Simulation summary

rMS-RPBEl predicts that NiAg₅In₄ (space group C2/m, #12) ((001) biaxial strain, ε = -1.2%) has a N(E) within ~0.2 eV of EF of 0.412 states/eV per atom.
r²SCAN predicts that HfPt₃Zn₂ (space group P4/mmm, #123) (remark: doubtful: it relaxed to a cell whose proportions differ from the given one's by over 8%) has a N(E) within ~0.2 eV of EF of 0.461 states/eV per atom.
WC predicts that TiAg₂Al₄ (space group R-3m, #166) has a N(E) within ~0.2 eV of EF of 0.401 states/eV per atom.
GGA-PBEsol predicts that RhSn₂ (space group I4/mcm, #140) ((001) biaxial strain, ε = +1%) has a N(E) within ~0.2 eV of EF of 0.386 states/eV per atom and a mean in-plane stress σ∥ (positive = tensile) of 2.222 GPa.
OFR2 gives MgZrCo₂ (space group Fm-3m, #225) (+4.5% (110) biaxial strain, out-of-plane dimension fixed) a N(E) within ~0.2 eV of EF of 0.433 states/eV per atom and a Fermi-surface average of vF of 2.878 10⁵ m/s.
PBEsol+D3 gives Ba₂AgAu₄Sb₃ (space group P-4m2, #115) a N(E) within ~0.2 eV of EF of 0.284 states/eV per atom.
TM gives Ru₂Si (space group P-62m, #189) a N(E) within ~0.2 eV of EF of 1.273 states/eV per atom.
DFT-LDA predicts that YPt2Sn (space group P63/mmc) (-3% uniaxial strain along [1-100]) has a N(E) within ~0.2 eV of EF of 0.439 states/eV per atom.
r2SCAN-L gives Ti3Se4 (space group C2/m) a N(E) within ~0.2 eV of EF of 0.711 states/eV per atom and a spin polarisation of the electronic states near the Fermi level of 23.79 %.
AM05 gives Ni₅Si (space group P-62m, #189) a N(E) within ~0.2 eV of EF of 1.239 states/eV per atom.
GGA-PBEsol predicts that Ti₂Si₂WC₅ (space group P3m1, #156) has a N(E) within ~0.2 eV of EF of 0.392 states/eV per atom.
GGA-PBEsol gives BaCu₃O₄ (space group Cmmm, #65) a N(E) within ~0.2 eV of EF of 0.357 states/eV per atom, a spin polarisation of the electronic states near the Fermi level of 0.51 % and a highest spin magnetic moment among all atomic sites of 0.116 Bohr magnetons.
r²SCAN gives Pb₂Sn₂MgS₅ (space group R3m, #160) (at 4 GPa) a N(E) within ~0.2 eV of EF of 0.023 states/eV per atom.
GGA-PBEsol predicts that PtCuSn₆ (space group R-3, #148) (fixed PtAgSn₆ cell) has a N(E) within ~0.2 eV of EF of 0.464 states/eV per atom.
TM predicts that V4CuNi3 (space group Fmm2) has a N(E) within ~0.2 eV of EF of 1.129 states/eV per atom.
GGA-PBEsol gives Ga₂SbPAs₂ (space group Imm2, #44) (fixed Ga₂AlPAs₂ cell) a N(E) within ~0.2 eV of EF of 0.433 states/eV per atom.
HSE03 predicts that VC (space group P-6m2) has a N(E) within ~0.2 eV of EF of 0.216 states/eV per atom, a spin polarisation of the electronic states near the Fermi level of 17.67 % and a highest spin magnetic moment among all atomic sites of 0.898 Bohr magnetons.
vdW-DF gives YMnCuP₂ (space group I-4m2, #119) (remark: not the ground state) a N(E) within ~0.2 eV of EF of 0.541 states/eV per atom, a spin polarisation of the electronic states near the Fermi level of -34.65 % and a highest spin magnetic moment among all atomic sites of 1.714 Bohr magnetons.
GGA-PBEsol predicts that Ga3AlBSb5 (space group R3m) (+3% biaxial strain in the (0001) plane, other dimensions held) has a N(E) within ~0.2 eV of EF of 0.054 states/eV per atom, a total energy per atom referenced to zero strain of 18.98 meV per atom and a mean in-plane stress σ∥ (positive = tensile) of 3.571 GPa.
BEEF-vdW gives Cr₂Ru₃Sn (space group P4/mmm, #123) a N(E) within ~0.2 eV of EF of 1.040 states/eV per atom, a spin polarisation of the electronic states near the Fermi level of 46.17 %, a highest spin magnetic moment among all atomic sites of 1.568 Bohr magnetons, a MAE per atom (> 0 for easy axis) of 0.050 meV per atom, a volumetric magnetocrystalline anisotropy Kmc (positive for easy axis, negative for easy plane) of 0.574 MJ/m³ and an orbital magnetic moment μL of the most magnetic species of 0.018 Bohr magnetons.
DFT-LDA gives TaMo7 (space group P4/mmm) (-2.4% uniaxial strain along [110]) (remark: doubtful) a N(E) within ~0.2 eV of EF of 0.512 states/eV per atom.
OFR2 gives Pt₅SnSb (space group P4/mmm, #123) (at 12 GPa) a N(E) within ~0.2 eV of EF of 0.396 states/eV per atom.
GGA-PBEsol predicts that alpha-Ta2C (space group P-3m1) (-1.5% biaxial strain in the (10-10) plane) has a N(E) within ~0.2 eV of EF of 0.248 states/eV per atom, a total energy per atom referenced to zero strain of 10.83 meV per atom and a mean in-plane stress σ∥ (positive = tensile) of -8.493 GPa.
HSE gives PbPtN (space group P4₂/mmc, #131) a N(E) within ~0.2 eV of EF of 0.248 states/eV per atom.
r²SCAN predicts that L12 TiPt₃ (uniaxial strain ∥ [110]: -3%) (remark: doubtful) has a N(E) within ~0.2 eV of EF of 0.397 states/eV per atom.
GGA-PBEsol predicts that TiNbMoAl₂ (space group P-1, #2) (uniaxial strain ∥ [001]: +1%) has a N(E) within ~0.2 eV of EF of 0.774 states/eV per atom, a total energy per atom referenced to zero strain of 0.647 meV per atom and an applied uniaxial stress (σ > 0 for tension) of 1.376 GPa.
r²SCAN gives Pb₂TaO₄ (space group I4/mmm, #139) (fixed Ba₂TaO₄ cell) a N(E) within ~0.2 eV of EF of 0.417 states/eV per atom.
GGA-PBEsol gives LaCo (space group P6₃/mmc, #194) ((0001) biaxial strain, ε = +1%) a N(E) within ~0.2 eV of EF of 0.674 states/eV per atom, a Fermi-surface average of vF of 3.752 10⁵ m/s, a spin polarisation of the electronic states near the Fermi level of 9.26 %, a highest spin magnetic moment among all atomic sites of 0.712 Bohr magnetons, a MAE per atom (> 0 for easy axis) of -0.270 meV per atom and a volumetric magnetocrystalline anisotropy Kmc (positive for easy axis, negative for easy plane) of -1.988 MJ/m³.
GGA-PBEsol gives Pd₃Cu₇ (space group C2/m, #12) (uniaxial strain ∥ [001]: +1.2%) a N(E) within ~0.2 eV of EF of 0.341 states/eV per atom, a total energy per atom referenced to zero strain of 1.030 meV per atom and an applied uniaxial stress (σ > 0 for tension) of 2.042 GPa.
SCAN gives TiWRu₃Al₃ (space group Pmm2, #25) a N(E) within ~0.2 eV of EF of 0.682 states/eV per atom.
DFT-LDA gives Mg₂Pd₂Ga (space group Immm, #71) a N(E) within ~0.2 eV of EF of 0.361 states/eV per atom.
vdW-DF2 predicts that HgMnTe₂ (space group P3m1, #156) (remark: not the ground state) has a N(E) within ~0.2 eV of EF of 0.170 states/eV per atom, a Fermi-surface average of vF of 2.232 10⁵ m/s, a spin polarisation of the electronic states near the Fermi level of -25.88 % and a highest spin magnetic moment among all atomic sites of 4.242 Bohr magnetons.